Computed values

Calculations on Ru₄CuAl₃ (space group P4/mmm, #123) with PBEsol+DMFT yield a computed VBM–CBM gap of 0.00 eV.
Calculations on TlSeS (space group P2₁/c, #14) with PBEsol+D3 yield a computed VBM–CBM gap of 0.66 eV.
With DFT-PBEsol, we obtain for FeNi₄Cu₂ (space group C2/m, #12) a computed VBM–CBM gap of 0.00 eV.
With DFT-r2SCAN, we obtain for Li₃MgIn₄ (space group P-4m2, #115) a computed VBM–CBM gap of 0.00 eV.
Calculations on ZrSiS₄ (space group I4₁/amd, #141) (P = 1 GPa) with GW (G₀W₀@PBE) yield a computed VBM–CBM gap of 2.61 eV.
With DFT (LDA), we obtain for U₂RhCd₈ (space group P4/mmm, #123) a computed VBM–CBM gap of 0.00 eV.
With DFT-r2SCAN, we obtain for BaGa₂PbO₆ (space group R-3, #148) a computed VBM–CBM gap of 2.72 eV.
Calculations on V₇Ir (space group I4/mmm, #139) with LDA (VWN) yield a computed VBM–CBM gap of 0.00 eV.
With r2SCAN+rVV10, we obtain for Mo₂VReTe₈ (space group Imm2, #44) (+1% equibiaxial strain in (010)) a computed VBM–CBM gap of 0.39 eV.
Calculations on Sc₅PdIn₄ (space group P4/mmm, #123) (keeping the Sc₅PdGe₄ lattice) with HISS yield a computed VBM–CBM gap of 0.00 eV.
With DFT-r2SCAN, we obtain for HfTi₃Se₈ (space group C2/m, #12) (+0.75% equibiaxial strain in (001)) a computed VBM–CBM gap of 0.00 eV.
With rVV10, we obtain for C₃H₃N₇O₃ (space group P-1, #2) a computed VBM–CBM gap of 2.78 eV.